Calculated properties

Compound & Space group & System & Theory & Remark & Result \\
\hline
molybdenum phosphide & P-6m2, No. 187 & freestanding nanowire (growth direction [0001], diameter 1.56 nm), Mo21P21 per period, 42 atoms in total & r²SCAN & magnetic here, unlike the bulk, perhaps spuriously & mean bond-length relaxation (d_relaxed − d_ideal)/d_ideal from the ideal cut -0.8 %; largest center-to-center distance between atoms across the nanowire 15.0 Å \\
fluorinated (-111) facet of m-HfO2 carrying 18.3 F per square nanometre & - & ligand transfer F* + SiCl2(CH3)2 → Cl* + SiFCl(CH3)2, which hands Cl to a top Hf atom (originally bonded to 5 F and 3 O), in-plane supercell area: 1.31 nm2 & transition-state theory on r²SCAN+rVV10 & this method missed its lab check on barriers; a lower path may exist; the starting site has a lower form; the surface is metastable, as it has a lower form & log10 of the reaction rate per free site (s⁻¹) from the gas at 1 Torr and 150 °C -10.5; log10 of the reaction rate per free site (s⁻¹) from the gas at 1 Torr and 250 °C -8.4; log10 of the reaction rate per free site (s⁻¹) from the gas at 1 Torr and 350 °C -7.0; log10(k/s⁻¹) from the adsorbed state at 150 °C -4.8; log10(k/s⁻¹) from the adsorbed state at 250 °C -1.6; log10(k/s⁻¹) from the adsorbed state at 350 °C 0.5 \\
zinc-blende Si0.5Ge0.5 & - & (P_{Si} + H_{i}) complex, an ordered alloy, charge +1, spin 1/2, about C3v symmetry, nucleus: Ge with 4 Si at 2.39 to 2.40 Å, 8.27 Å from the atom with the most spin, mean of 3 alike & DD-PBE0 on HSE06 geometries & this charge is never the stable one & net unpaired spin inside the atomic Voronoi polyhedron 0.007 electrons \\
wet-etch reaction in which H3PO4 in water breaks the Si-Si bond of silicon modeled as a Si(OH)3-SiH3 cluster & - & microsolvated by 3 extra waters, 1 mol/L etchant, associative route & PBE0-D3(BJ)/SMD//B3LYP-D4 & this method missed its lab check & ΔG‡ at 25 °C (maximum rise in G from the reactants or any prior minimum) 94.5 kJ/mol; log10 of the per-bond transition state theory rate in s⁻¹ at 25 °C in 1 M etchant -3.8 \\
single W adatom on the Ta(110) surface whose outermost layer is one-quarter Al & - & - & r²SCAN+rVV10 & the added element's arrangement is assumed & minimum adatom–Ta distance in the ground-state adsorption geometry 2.46 Å; adatom height at the lowest-energy site, relative to the outermost atom of the clean surface 1.38 Å; Bader charge at the most stable site -1.22 e; unsigned Hirshfeld spin moment of the adatom in its ground-state adsorption site 0.00 Bohr magnetons \\
the aqueous cleavage of the Si-Si bond of SiH2(SiH3)-SiH3 (a cluster model of silicon) by NH2O⁻ & - & 3 further explicit waters, etchant at 1 mol/L, associative path & ωB97M-V/SMD//B3LYP-D4 & this method missed its lab check & electronic energy of the post-reaction complex with respect to the separated reactants -124.3 kJ/mol \\
hydrogenated amorphous silicon carbonitride (SiCN:H) with 21% H (modelled as Si46N32C26H28) & - & reaction Si-C + HF → Si-F + H-C of one molecule with one Si-C bond, at one 1.91 Å bond picked as typical, with the attacked Si bonded to 2 N and 2 C, and the leaving C to 4 Si at angles of 98°, 118° and 137° to the bond & r²SCAN on r²SCAN+rVV10 geometries & not checked against measurements; the glass is a bond-switching model; this glass's gap and easiest reactions may be those of defects & relative energy ΔE of the reactant complex (free gas + empty glass = 0) 0.37 eV \\
BuSH adsorbed on bare θ-TaN(0001), ending in Ta & - & adsorbed without dissociation, 1.12/nm² & r²SCAN+rVV10 & the surface is metastable, as it has a lower form; at best metastable, as a reacted form is lower in r2SCAN+rVV10 & shortest interfacial S-Ta bond, adsorbate S to substrate Ta 2.45 Å; largest Δr(S–C) upon adsorption 0.045 Å; largest Δr(S–H) upon adsorption 0.037 Å; largest Δr(C–H) upon adsorption 0.028 Å \\